Simulation summary

6-cation-layer free-standing (10-10) slab of hexagonal wurtzite ZnO (P63mc), 2x1 cell, bare film, Be-doped at 1 Zn sites, cell area 34 Å², dopants in the 2nd cation layer by one-shot HSE06 on r2SCAN+rVV10 orbitals and geometries (remark: not checked against measurements) => solution energy (taking up wurtzite BeO and giving off wurtzite ZnO) 0.463 eV per Be
a free-standing (001) film of 6 cation layers cut from polar orthorhombic (Pca21) HfO2, polar axis c, 1×2 cell, with 2 × (OH⁻ added on the positive face and H⁺ added on the negative face), doped with 1 Be for Hf and 1 O vacancy per 52 Å² cell, dopants in the middle layers by r2SCAN on r2SCAN+rVV10 geometries (remark: not checked against measurements; includes a rearrangement of a face) => Be incorporation energy per Be (wurtzite BeO in, monoclinic HfO2 out) 1.223 eV per Be